Simulation summary

RbPdAlF6 (space group Pnma); DFT-r2SCAN; V/N 14.4 A^3/atom